Simulation summary

Calculations on an O vacancy with 2 N in place of 2 O beside it near the interface of Al2O3 on As-terminated In0.5Ga0.5As(001) (interface 1 (upper In₀.₅Ga₀.₅As(001), As-terminated, against Al₂O₃) + 1.0 Å into a-Al₂O₃) with r2SCAN meta-GGA (remark: one site in one model; a metastable level in HSE06; the glass itself may hold the carrier; includes a wider rearrangement of the stack; the same calculation in HSE06 missed its lab check) yield a trap energy E_T − E_V for the -1/-2 transition, with respect to the In₀.₅Ga₀.₅As valence band of 0.06 eV.